DFT results

[r2SCAN on r2SCAN+rVV10 geometries] clean GaN(10-10), Si atom (in C2H7Si; bonded to H and 2 C, and to N of the surface) of reacted SiHMe3 (split into C2H7Si (on N) and CH3 (on Ga)), θ = 1.01 nm⁻² (remark: other products may be lower): Bader atomic charge q(Si) in the electronic ground state = 2.79 e, atoms-in-molecules (AIM) charge on Si with the core vacancy present and its charge counted = 2.01 e, screening electrons gained by the adsorbate with the core hole (Bader count, which overstates charge transfer) = 0.45
[r2SCAN on r2SCAN+rVV10 geometries] bare (100)-oriented silicon surface with asymmetric dimers in a primitive (2×2) pattern, surface Si atom (bonded to 3 Si, and to Ta of the adsorbate; 0.2 Å below the adsorbate-free surface's top heavy atom) beside intact adsorbed Ta(NtBu)(NEt2)3, θ = 0.42 nm⁻² (remark: at best metastable, as a reacted form is lower): Bader atomic charge q(Si) in the electronic ground state = -0.07 e, atoms-in-molecules (AIM) charge on Si with the core vacancy present and its charge counted = -1.34 e